DFT results

According to HSE06@PBE, InAlSb2 (space group P-4m2) has a calculated smallest direct gap of 0.866 eV.
According to DFT-r2SCAN, 6H-ZnSe (space group P63mc) has a calculated smallest direct gap of 1.971 eV. Experiment gives ZnSe (F-43m) a band gap of 2.7 eV (p-type).
According to DFT-PBE, YAlO₃ (yttrium orthoaluminate) (space group No. 167) has a calculated smallest direct gap of 5.181 eV.
According to DFT (LDA), Ag4SeTe (space group Pc) (at 1.5 GPa) (remark: doubtful: the gap is so narrow that the bands may be crossed or inverted) has a calculated smallest direct gap of 0.289 eV.
According to DFT (LDA), ZnGeO2 (space group Pnma) has a calculated smallest direct gap of 1.123 eV.
According to HSE06@PBE, S₃SiZn (space group No. 161) (-1% uniaxial strain parallel to [0001]) has a calculated smallest direct gap of 1.354 eV.
At the HSE06@PBE level, AlBN₂ (space group No. 156) (P = 5 GPa) shows a calculated smallest direct gap of 6.312 eV.
According to mBJ, C₂SiTi (space group No. 156) (-2.4% uniaxial strain parallel to [11-20]) has a calculated smallest direct gap of 1.270 eV.
According to B3LYP, Al4P3As (space group Amm2) has a calculated smallest direct gap of 2.975 eV.
According to DFT-HSE06, marcasite-type ruthenium diarsenide has a calculated smallest direct gap of 1.420 eV.
At the DFT (LDA) level, ordered AlP₀.₅As₀.₅ (space group No. 156) (+3% uniaxial strain parallel to [0001]) shows a calculated smallest direct gap of 2.020 eV.
At the HSE06@PBE level, ordered In₀.₇₅Ga₀.₂₅P₀.₇₅As₀.₂₅ (space group No. 25) (+1.2% (001) biaxial strain) shows a calculated smallest direct gap of 1.130 eV.